{"formula": "α-cristobalite SiO2(101) surface with 4.9 single silanol groups per nm²", "case": "band of the antisymmetric Si-C stretch of CH3 bonded to Si (mixed with the rock of CH3 bonded to Si; one mode per cell) at the reacting site before the step O-SiMe3* + ZnEt2 → O-ZnEt* + SiMe3Et (earlier: SiMe3(NMe2) binds at O-H and loses NMe2 as HNMe2), slab model with a cell area of 1.6 nm²", "xc": "PBEsol", "remark": "not checked against measurements; less sure, as it couples to atoms that were held", "surface-normal component of the infrared intensity per cell [km/mol]": 0.3}